Computed values

formula & space group & system & method & remark & p contribution to the site's PAW-sphere spin magnetisation [electrons] \\
\hline
m-hafnia & - & Sc$_{Hf}$ defect, charge +1, spin 1, about C1 symmetry, nucleus: O with 3 Hf at 2.05 to 2.20 Å, 4.03 Å from the atom with the most spin & HSE06 & a lower, rearranged state exists & 0.090 \\
α-aluminum oxide & R$\bar{3}$c, no. 167 & Ga$_{Al}$–Y$_{Al}$ complex, charge -1, spin 1/2, about C1 symmetry, nucleus: O with 2 Al at 1.74 to 1.83 Å, 1 Ga at 2.04 Å and 1 Y at 2.20 Å, 2.04 Å from the atom with the most spin & HSE06 & this charge is never the stable one & 0.091 \\
ordered Hf$_{0.5}$Zr$_{0.5}$O$_{2}$ & Pc, no. 7 & Al$_{Zr}$–La$_{Zr}$ complex, polar orthorhombic phase, Hf and Zr in alternate (001) planes, charge -1, spin 1/2, about C1 symmetry, nucleus: O with 1 Al at 1.87 Å, 1 O at 2.09 Å, 1 Hf at 2.12 Å and 1 La at 2.46 Å, 2.09 Å from the atom with the most spin & HSE06 & this charge is never the stable one & 0.380 \\
β-Ga2O3 & C2/m & S on O's site, charge +1, spin 1/2, on the O site with 3 Ga at a mean 1.91 Å, about C1 symmetry, nucleus: O with 3 Ga at 1.87 to 2.06 Å, 2.54 Å from the atom with the most spin & HSE06 & this charge is never the stable one & 0.224 \\
wurtzite aluminum nitride & - & Ta$_{Al}$ defect, charge 0, spin 1, about C3v symmetry, nucleus: N with 4 Al at 1.92 to 1.97 Å and 1 Ta at 2.65 Å, 2.65 Å from the atom with the most spin & HSE06 & - & 0.002 \\
α-quartz silicon dioxide & - & B$_{Si}$–Zr$_{Si}$ complex, charge 0, spin 1/2, about C1 symmetry, nucleus: O with 1 B at 1.49 Å and 1 Si at 1.64 Å, 2.09 Å from the atom with the most spin & HSE06 & - & 0.325 \\
C-type yttria & - & N$_{O}$–V$_{O}$ complex, charge 0, spin 1/2, about C1 symmetry, nucleus: O with 4 Y at 2.22 to 2.35 Å, 2.22 Å from the atom with the most spin & HSE06 & - & 0.014 \\
wurtzite GaN & P63mc & Ir on Ga's site, charge +1, spin 1/2, about Cs symmetry, nucleus: N with 1 Ir at 1.97 Å and 3 Ga at 1.98 to 1.99 Å, 1.97 Å from the atom with the most spin & HSE06 & - & 0.026 \\